PET-OMAD-S (machine-learned potential) gives orthorhombic Pd$_4$Al$_3$ intermetallic [No. 71] a Debye temperature (elastic) of 319.9 K. r2SCAN gives cubic cesium strontium manganese iodide Cs$_2$SrMnI$_6$ [No. 225] a heat of formation of -1.69 eV/atom.